Computed values

the gas-phase dissociative ionization e⁻ + HfCl3Br → HfCl2Br⁺ + Cl + 2 e⁻ / B2GP-PLYP-D3(BJ)//ωB97X-D3(BJ) (remark: not checked against measurements) / thermochemical threshold energy at 0 K 12.93 eV
gaseous Lu(OH)3⁻, doublet, anion of: trihydroxolutetium / ωB97X-D3(BJ) / Lu-O distance (center to ligand) 2.042 Å / O-Lu-O angle 111 degrees
fluorinated wurtzite ZnO(0001), with 5.6 bridging F per nm², surface Zn atom (bonded to 3 O and F; 1.3 Å below the surface's top heavy atom; one of 6 alike) / r2SCAN ΔSCF on r2SCAN+rVV10 geometries (remark: its lab check passed, but had no case like this; the slab has an unscreened polarization field; the slab's own field lowers the top's lines by roughly 0.2 eV against the substrate's) / core-level Zn 2p3/2 binding-energy shift (relative to the substrate's own line) 0.32 eV / initial-state part of the Zn 2p3/2 shift (relative to the substrate's own line) 0.02 eV
unsupported (100) nanosheet of 9 cation layers taken from cubic rock-salt AlN (Fm-3m), before adsorption / r2SCAN+rVV10 (remark: not checked against measurements) / mean bond length of N bound to 5 cations (at the surface) 2.02 Å / mean Bader charge of N bound to 5 cations (at the surface) -2.43 e
SiH2Cl2/fluorinated m-ZrO2(-111) (18.0 F nm⁻²), molecular adsorption, coverage 0.75 nm⁻² / r2SCAN+rVV10 (remark: the surface is metastable, as it has a lower form) / net Bader charge on the adsorbate 0.04 e / vacuum level shift on adsorption -0.36 eV
amorphous SiO2 surface with a Si-CH3 density of 4.1 nm⁻², reaction C-H* + RuO4 → C-(RuO4·H)*, surface cell area 1.45 nm², p = 10 Pa / transition-state theory on optB88-vdW//r2SCAN+rVV10 (remark: r2SCAN+rVV10 missed its lab check on sticking probabilities; a lower, reacted state exists; may include the release of crowding strain; one patch of a glass that a learned potential made; the slab may have a lower form) / Arrhenius activation energy of the reaction from the adsorbed state (250 °C) 1.30 eV / log10 of the rate constant of the reaction from the adsorbed state in s⁻¹ (250 °C) -0.9 / log10 of the reverse rate constant in s⁻¹ (250 °C) -2.4 / log10 of the forward rate per site in s⁻¹, ignoring the reverse reaction (250 °C) -6.7
the 180° domain wall on (21-30) in wurtzite Al0.917Ga0.083N, an IDB* with a kink every 2½ cells, whose step moves those kinks, one random arrangement of 216 sites / HSE06 on r2SCAN+rVV10 geometries (remark: not checked against measurements) / wall energy 299 mJ/m²
HfCl4 on GaN(0001) with Cl:top-Ga = 3:4, molecular adsorption, coverage 0.95 nm⁻² / HSE06-D3//r2SCAN+rVV10 (remark: not checked against measurements; the slab has an unscreened polarization field; a bond of the surface opens) / adsorption energy (negative if bound) -0.73 eV